First-principles data

crystal & space group & system & method & result \\
\hline
ZrHf₂Se₆ & C2/m, no. 12 & two-dimensional crystal, 2-layer slab & PBE0@PBE & ionisation energy 6.22 eV \\
WTi & P2₁/m, no. 11 & (100) facet, film 5.5 angstroms in thickness & PBE & surface energy γ 2.51 J m⁻² \\